Computed values

Dy1 O4 Sr3 in C2/m
functional: r2SCAN+rVV10
atomic volume: 15.8 A^3/atom

Pd5Au2O8 in P-1
functional: r²SCAN
atomic volume: 13.2 A^3/atom

S4 Sn1 Zn2 in I4̄2m
functional: r²SCAN
atomic volume: 22.5 A^3/atom

H3 Ta2 in Pn3̄m
functional: r²SCAN
atomic volume: 8.8 A^3/atom

Ag3 Cd2 In1 in P3̄m1
functional: r²SCAN
atomic volume: 19.1 A^3/atom

Hf3 S6 Sr1 in C2/m
functional: r2SCAN+rVV10
atomic volume: 23.7 A^3/atom

Ge1 N4 Sn1 Zn2 in I4̄
functional: r2SCANh
atomic volume: 12.3 A^3/atom

Al3B5 in R-3m
functional: r²SCAN
atomic volume: 9.2 A^3/atom